First-principles data

HSE06@PBE predicts that a sheet of SnSSe (P63mc) (4 layers) has a calculated smallest direct gap of 1.494 eV.
PBE gives the cubic ReSTe (001) surface (#216) (10.0 Å slab) (remark: doubtful: it includes the strain energy of another functional's geometry) a surface energy of 0.56 J/m2.
PBE predicts that the trigonal Si3GeSn2 (11-20) surface (#156) (6.3 Å slab, dangling bonds saturated with H) has a calculated band gap of 1.37 eV.
r2SCAN predicts that the orthorhombic PtSn4 (110) surface (#68) (11.2 Å slab) has a surface energy of 0.63 J/m2.